Within ωB97M-V/SMD//B3LYP-D4, HO₂⁻-mediated Ge–Ge bond oxidation of the Ge model cluster GeH₂(GeH₃)–GeH₃ in water (4 further explicit waters, etchant at 1 mol/L, one-step oxidation) (remark: this method missed its lab check; probably too high, as this functional overestimates saddles with a long O-O bond; ωB97M-V's barriers for Ge and SiGe are far above those from measured etch rates) is found to have an activation free energy at 25 °C (largest rise from the reactants or any earlier minimum) of 123.4 kJ/mol, a log10 of the per-bond transition state theory rate in s⁻¹ at 25 °C in 1 M etchant of -8.8 and a base-10 logarithm of the second-order rate constant per bond in L/(mol·s) from the Eyring equation at 25 °C and infinite dilution of -8.8. the aqueous cleavage of the Si-O bond of Si(OH)2F-OSi(OH)3 (a cluster model of SiO2) by H3PO4 (2 further explicit waters, etchant at 1 mol/L, associative path) was studied in ωB97M-V/C-PCM//B3LYP-D4 (remark: this method missed its lab check), where its activation free energy at 25 °C (largest rise from the reactants or any earlier minimum) equals 56.1 kJ/mol and its log10 of the per-bond transition state theory rate in s⁻¹ at 25 °C in 1 M etchant equals 3.0. Within ωB97M-V/SMD//B3LYP-D4, Ge-O bond breaking by F⁻(aq) in GeO modeled as a Ge(OH)-OGeOH cluster (3 further explicit waters, etchant at 1 mol/L, associative path) (remark: this method missed its lab check; counts from a minimum that may not be reached) is found to have a Gibbs energy of activation at 25 °C taken as the largest increase from the reactants or any preceding minimum on or off the reaction path of 62.7 kJ/mol, a log10 of the per-bond transition state theory rate in s⁻¹ at 25 °C in 1 M etchant of 1.8 and a base-10 logarithm of the second-order rate constant per bond in L/(mol·s) from the Eyring equation at 25 °C and infinite dilution of 5.6. the aqueous cleavage of the Mo-O bond of MoO2(OH)-OMoO2OH (a cluster model of MoO3) by HBr (3 further explicit waters, etchant at 1 mol/L, its parts already together, a path on which the metal first binds the new group) was studied in ωB97M-V/SMD//B3LYP-D4 (remark: this method missed its lab check; the vibrations don't confirm a saddle; the metal has fewer neighbors than in many solids, so may react far more easily than its film; the metal may hold too few waters; ωB97M-V's barriers on metals are below measured ones; forms with a further bridge, which can be much lower, were left out), where its activation free energy at 25 °C (largest rise from the reactants or any earlier minimum) equals 44.6 kJ/mol and its log10 of the reaction rate per bond in 1/s from the Eyring equation at 25 °C with the preassociated etchant complex at 1 M equals 5.0. the aqueous cleavage of the Si-N bond of SiF3-NHSi(CH3)3 (a cluster model of SiCN) by OH⁻ (3 further explicit waters, etchant at 1 mol/L, an alternative to the lowest path found, associative path) was studied in LC-ωPBE-D3(BJ)/SMD//B3LYP-D4 (remark: this method missed its lab check; ωB97M-V's Si-N barriers are far below those from measured etch rates), where its activation free energy at 25 °C (largest rise from the reactants or any earlier minimum) equals 55.2 kJ/mol. H₃O⁺-assisted hydrolytic cleavage of the Ge–O linkage of Ge(OH)F₂-OSiH₃ (a molecular model of SiGe oxide) in water (3 further explicit waters, etchant at 1 mol/L, associative path) was studied in LC-ωPBE-D3(BJ)/SMD//B3LYP-D4 (remark: this method missed its lab check; probably too high, as the hydronium must stay beside the bond), where its activation free energy at 25 °C (largest rise from the reactants or any earlier minimum) equals 55.9 kJ/mol and its log10 of the per-bond transition state theory rate in s⁻¹ at 25 °C in 1 M etchant equals 3.0. Within ωB97M-V/SMD//B3LYP-D4, the aqueous cleavage of the Ge-O bond of GeF3-OSi(OH)3 (a cluster model of a silicate of Ge) by HCl (3 further explicit waters, etchant at 1 mol/L, its parts already together, an alternative to the lowest path found, associative path) (remark: this method missed its lab check; rough, as a constrained structure stands in for a saddle) is found to have an activation free energy at 25 °C (largest rise from the reactants or any earlier minimum) of 30.6 kJ/mol. Within r2SCAN-D4/SMD//B3LYP-D4, the reaction of H₃PO₄ with Zr(OH)₃–OZr(OH)₃ (model compound for ZrO₂) that cleaves the Zr–O linkage in aqueous solution (no further explicit waters, etchant at 1 mol/L, a path on which the metal first binds the new group) (remark: this method missed its lab check; the metal has fewer neighbors than in many solids, so may react far more easily than its film; the metal may hold too few waters; ωB97M-V's barriers on metals are below measured ones; forms with a further bridge, which can be much lower, were left out) is found to have a Gibbs energy of activation at 25 °C taken as the largest increase from the reactants or any preceding minimum on or off the reaction path of 54.8 kJ/mol and a log10 of the per-bond transition state theory rate in s⁻¹ at 25 °C in 1 M etchant of 3.2. Within ωB97M-V/C-PCM//B3LYP-D4, the aqueous cleavage of the Al-P bond of AlCl2(H2O)-PH2 (a cluster model of AlP) by HF (3 further explicit waters, etchant at 1 mol/L, a path on which the metal first binds the new group) (remark: this method missed its lab check; the metal has fewer neighbors than in many solids, so may react far more easily than its film; the metal may hold too few waters; ωB97M-V's barriers on metals are below measured ones) is found to have an activation free energy at 25 °C (largest rise from the reactants or any earlier minimum) of 59.8 kJ/mol and a log10 of the per-bond transition state theory rate in s⁻¹ at 25 °C in 1 M etchant of 2.3. the aqueous oxidation of the Ge-H bond of Ge(GeH3)3-H (a cluster model of germanium) by peracetic acid with HF (3 further explicit waters, etchant at 1 mol/L, its parts already together, one-step oxidation) was studied in ωB97M-V/C-PCM//B3LYP-D4 (remark: this method missed its lab check; B3LYP-D4 and ωB97M-V disagree, so the saddle may be misplaced; probably too high, as this functional overestimates saddles with a long O-O bond; ωB97M-V's barriers for Ge and SiGe are far above those from measured etch rates), where its activation free energy at 25 °C (largest rise from the reactants or any earlier minimum) equals 136.6 kJ/mol and its log10 of the reaction rate per bond in 1/s from the Eyring equation at 25 °C with the preassociated etchant complex at 1 M equals -11.1. the aqueous etch step in which H₃PO₄ breaks the Si-O bond of the Ga-silicate cluster SiF₃-OGa(OH)₂(H₂O) (3 further explicit waters, etchant at 1 mol/L, associative path) was studied in ωB97M-V/SMD//B3LYP-D4 (remark: this method missed its lab check; the metal has fewer neighbors than in many solids, so may react far more easily than its film; the metal may hold too few waters; forms with a further bridge, which can be much lower, were left out), where its activation free energy at 25 °C (largest rise from the reactants or any earlier minimum) equals 41.0 kJ/mol and its log10 of the per-bond transition state theory rate in s⁻¹ at 25 °C in 1 M etchant equals 5.6. breaking of the Si-O bond in Si(C(CH₃)₃)(OH)₂-OSiH₃ by HF in water (a low-k film or silane monolayer modelled as a cluster) (3 further explicit waters, etchant at 1 mol/L, associative path) was studied in PBE0-D3(BJ)/SMD//B3LYP-D4 (remark: this method missed its lab check), where its activation free energy at 25 °C (largest rise from the reactants or any earlier minimum) equals 81.1 kJ/mol and its log10 of the per-bond transition state theory rate in s⁻¹ at 25 °C in 1 M etchant equals -1.4. Within ωB97M-V/SMD//B3LYP-D4, aqueous H₂O₂ oxidizing the Si-Si bond of the silicon model cluster SiH₃-SiH₃ (no further explicit waters, etchant at 1 mol/L, one-step oxidation) (remark: this method missed its lab check) is found to have an activation free energy at 25 °C (largest rise from the reactants or any earlier minimum) of 159.9 kJ/mol, a log10 of the per-bond transition state theory rate in s⁻¹ at 25 °C in 1 M etchant of -15.2 and a base-10 logarithm of the second-order rate constant per bond in L/(mol·s) from the Eyring equation at 25 °C and infinite dilution of -15.2. the aqueous cleavage of the Si-Si bond of SiH2(OH)-SiH3 (a cluster model of silicon) by NH2O⁻ (3 further explicit waters, etchant at 1 mol/L, associative path) was studied in DLPNO-CCSD(T)/CBS//B3LYP-D4 plus ωB97M-V/SMD solvation (remark: this method missed its lab check), where its activation free energy at 25 °C (largest rise from the reactants or any earlier minimum) equals 32.7 kJ/mol and its log10 of the per-bond transition state theory rate in s⁻¹ at 25 °C in 1 M etchant equals 7.1. Within PBE0-D3(BJ)/SMD//B3LYP-D4, Ge–Si oxidation by H₂O₂(aq) in SiGe modeled as the GeF₃-SiH₃ cluster (3 further explicit waters, etchant at 1 mol/L, multistep oxidation) (remark: this method missed its lab check; ωB97M-V's barriers for Ge and SiGe are far above those from measured etch rates) is found to have a Gibbs energy of activation at 25 °C taken as the largest increase from the reactants or any preceding minimum on or off the reaction path of 50.4 kJ/mol and a log10 of the per-bond transition state theory rate in s⁻¹ at 25 °C in 1 M etchant of 4.0. Within ωB97M-V/C-PCM//B3LYP-D4, the aqueous-phase reaction of HF, with H₃O⁺, on GeH₃-H that breaks its Ge-H bond (3 further explicit waters, etchant at 1 mol/L, its parts already together, direct path with no adduct) (remark: this method missed its lab check; ωB97M-V's barriers for Ge and SiGe are far above those from measured etch rates) is found to have an activation free energy at 25 °C (largest rise from the reactants or any earlier minimum) of 141.4 kJ/mol and a log10 of the reaction rate per bond in 1/s from the Eyring equation at 25 °C with the preassociated etchant complex at 1 M of -12.0. the aqueous reaction in which H₂O₂ combined with HCl oxidizes the silicon–silicon bond of SiH₂(OH)-SiH₃ (a molecular model of silicon) (3 further explicit waters, etchant at 1 mol/L, its parts already together, multistep oxidation) was studied in DLPNO-CCSD(T)/CBS//B3LYP-D4 plus ωB97M-V/SMD solvation (remark: this method missed its lab check), where its activation free energy at 25 °C (largest rise from the reactants or any earlier minimum) equals 89.7 kJ/mol and its log10 of the reaction rate per bond in 1/s from the Eyring equation at 25 °C with the preassociated etchant complex at 1 M equals -2.9. the oxidation of the Si-Si bond in the silicon cluster model Si(SiH₃)₃-SiH₃ by H₂SO₅ in aqueous solution (3 further explicit waters, etchant at 1 mol/L, its parts already together, one-step oxidation) was studied in LC-ωPBE-D3(BJ)/SMD//B3LYP-D4 (remark: this method missed its lab check), where its activation free energy at 25 °C (largest rise from the reactants or any earlier minimum) equals 146.7 kJ/mol and its log10 of the reaction rate per bond in 1/s from the Eyring equation at 25 °C with the preassociated etchant complex at 1 M equals -12.9. Within PBE0-D3(BJ)/SMD//B3LYP-D4, the aqueous cleavage of the Si-Si bond of Si(OSiH3)2(SiH3)-SiH3 (a cluster model of silicon under its native oxide) by F⁻ (3 further explicit waters, etchant at 1 mol/L, an alternative to the lowest path found, associative path) (remark: this method missed its lab check; rough, as a constrained structure stands in for a saddle) is found to have an activation free energy at 25 °C (largest rise from the reactants or any earlier minimum) of 66.2 kJ/mol. the aqueous oxidation of the Si-Ge bond of Si(OH)2-Ge on an edge of a ten-atom cage cut from silicon and capped with H, as on a (100) face, with Si elsewhere (a cluster model of SiGe) by HO2⁻ (3 further explicit waters, etchant at 1 mol/L, multistep oxidation) was studied in ωB97M-V/C-PCM//B3LYP-D4 (remark: this method missed its lab check; ωB97M-V's barriers for Ge and SiGe are far above those from measured etch rates), where its activation free energy at 25 °C (largest rise from the reactants or any earlier minimum) equals 34.8 kJ/mol and its log10 of the per-bond transition state theory rate in s⁻¹ at 25 °C in 1 M etchant equals 6.7. the aqueous cleavage of the Sn-O bond of Sn(OH)3-OSn(OH)2CH3 (a cluster model of a tin-oxo resist) by F⁻ (3 further explicit waters, etchant at 1 mol/L, an alternative to the lowest path found, a path on which the metal first binds the new group) was studied in PBE0-D3(BJ)/SMD//B3LYP-D4 (remark: this method missed its lab check; the metal has fewer neighbors than in many solids, so may react far more easily than its film; the metal may hold too few waters; ωB97M-V's barriers on metals are below measured ones; forms with a further bridge, which can be much lower, were left out), where its activation free energy at 25 °C (largest rise from the reactants or any earlier minimum) equals 49.7 kJ/mol. Within LC-ωPBE-D3(BJ)/SMD//B3LYP-D4, the aqueous oxidation of the Si-H bond of Si(SiH3)2(OH)-H (a cluster model of silicon) by peracetic acid with HF (3 further explicit waters, etchant at 1 mol/L, its parts already together, multistep oxidation) (remark: this method missed its lab check) is found to have an activation free energy at 25 °C (largest rise from the reactants or any earlier minimum) of 122.1 kJ/mol and a log10 of the reaction rate per bond in 1/s from the Eyring equation at 25 °C with the preassociated etchant complex at 1 M of -8.6. Within PBE0-D3(BJ)/SMD//B3LYP-D4, the aqueous cleavage of the Ge-Ge bond of Ge(GeH3)3-GeH3 (a cluster model of germanium) by acid hydrolysis with H3O⁺ (3 further explicit waters, etchant at 1 mol/L, an alternative to the lowest path found, dissociative path) (remark: this method missed its lab check; rough, as a constrained structure stands in for a saddle; ωB97M-V's barriers for Ge and SiGe are far above those from measured etch rates) is found to have an activation free energy at 25 °C (largest rise from the reactants or any earlier minimum) of 187.9 kJ/mol. F⁻-induced rupture of the Si–Si bond in the model silicon cluster SiH(OH)₂-SiH₃ in water with NH₄⁺ present (3 further explicit waters, etchant at 1 mol/L, its parts already together, associative path) was studied in PBE0-D3(BJ)/SMD//B3LYP-D4 (remark: this method missed its lab check), where its activation free energy at 25 °C (largest rise from the reactants or any earlier minimum) equals 50.6 kJ/mol and its log10 of the reaction rate per bond in 1/s from the Eyring equation at 25 °C with the preassociated etchant complex at 1 M equals 3.9. Within PBE0-D3(BJ)/SMD//B3LYP-D4, the aqueous cleavage of the Si-H bond of Si(OSiH3)(SiH3)2-H (a cluster model of silicon's native oxide) by water (helped by H3PO4) (3 further explicit waters, etchant at 1 mol/L, an alternative to the lowest path found, associative path) (remark: this method missed its lab check) is found to have an activation free energy at 25 °C (largest rise from the reactants or any earlier minimum) of 92.1 kJ/mol. Si–O bond cleavage by H₃PO₄ in the low-k organosilicate cluster model Si(CH₃)(OH)₂-OSiH₃ in aqueous solution (6 further explicit waters, etchant at 1 mol/L, associative path) was studied in ωB97M-V/C-PCM//B3LYP-D4 (remark: this method missed its lab check), where its activation free energy at 25 °C (largest rise from the reactants or any earlier minimum) equals 76.2 kJ/mol and its log10 of the per-bond transition state theory rate in s⁻¹ at 25 °C in 1 M etchant equals -0.6. Within r2SCAN-D4/SMD//B3LYP-D4, the aqueous-phase F⁻ attack that cleaves the Si–N bond of the SiN_x model cluster SiF₃-NHSiH₃ (6 further explicit waters, etchant at 1 mol/L, associative path) (remark: this method missed its lab check; another path, with a much lower barrier, may be taken instead; ωB97M-V's Si-N barriers are far below those from measured etch rates) is found to have an activation free energy at 25 °C (largest rise from the reactants or any earlier minimum) of 28.0 kJ/mol and a log10 of the per-bond transition state theory rate in s⁻¹ at 25 °C in 1 M etchant of 7.9. the aqueous cleavage of the Si-N bond of Si(NH2)(OH)2-NH2 (a cluster model of silicon nitride) by H2PO4⁻ (3 further explicit waters, etchant at 1 mol/L, associative path) was studied in ωB97M-V/SMD//B3LYP-D4 (remark: this method missed its lab check; ωB97M-V's Si-N barriers are far below those from measured etch rates), where its activation free energy at 25 °C (largest rise from the reactants or any earlier minimum) equals 27.7 kJ/mol, its log10 of the per-bond transition state theory rate in s⁻¹ at 25 °C in 1 M etchant equals 7.9 and its base-10 logarithm of the second-order rate constant per bond in L/(mol·s) from the Eyring equation at 25 °C and infinite dilution equals 7.9. the aqueous cleavage of the Si-N bond of SiF3-N(SiH3)2 (a cluster model of silicon nitride) by OH⁻ (6 further explicit waters, etchant at 1 mol/L, a second alternative to the lowest path found, associative path) was studied in r2SCAN-D4/SMD//B3LYP-D4 (remark: this method missed its lab check; rough, as a constrained structure stands in for a saddle; ωB97M-V's Si-N barriers are far below those from measured etch rates), where its activation free energy at 25 °C (largest rise from the reactants or any earlier minimum) equals 63.5 kJ/mol. the aqueous cleavage of the Ti-O bond of Ti(OH)3-OTi(OH)3 (a cluster model of TiO2) by OH⁻ (no further explicit waters, etchant at 1 mol/L, hydrolysis) was studied in PBE0-D3(BJ)/SMD//B3LYP-D4 (remark: this method missed its lab check; the metal has fewer neighbors than in many solids, so may react far more easily than its film; the metal may hold too few waters; with so few waters the barrier may be far off; ωB97M-V's barriers on metals are below measured ones; forms with a further bridge, which can be much lower, were left out), where its activation free energy at 25 °C (largest rise from the reactants or any earlier minimum) equals 38.3 kJ/mol and its log10 of the per-bond transition state theory rate in s⁻¹ at 25 °C in 1 M etchant equals 6.1. the aqueous cleavage of the Ge-Si bond of Ge(OH)2-Si on an edge of a ten-atom cage cut from silicon and capped with H, as on a (100) face, with Si elsewhere (a cluster model of SiGe) by water (3 further explicit waters, in pure water, direct path with no adduct) was studied in PBE0-D3(BJ)/SMD//B3LYP-D4 (remark: this method missed its lab check; rough, as its top isn't a saddle; ωB97M-V's barriers for Ge and SiGe are far above those from measured etch rates), where its activation free energy at 25 °C (largest rise from the reactants or any earlier minimum) equals 127.8 kJ/mol and its common logarithm of the transition-state theory (TST) rate per bond per second in pure water at 25 °C equals -9.6. the oxidation of the Si-Si bond in the silicon cluster model SiH(OH)₂-SiH₃ by H₂SO₅ in aqueous solution (3 further explicit waters, etchant at 1 mol/L, its parts already together, an alternative to the lowest path found, multistep oxidation) was studied in LC-ωPBE-D3(BJ)/SMD//B3LYP-D4 (remark: this method missed its lab check), where its activation free energy at 25 °C (largest rise from the reactants or any earlier minimum) equals 99.3 kJ/mol.